DFT results

PBEsol+D3(BJ) predicts that trigonal AlGa3S4F4 (space group P3m1, trigonal) (remark: doubtful: it includes the strain energy of another functional's geometry) has a mixing energy relative to GaSF and AlSF in the P3m1 structure of 0.441 meV/atom.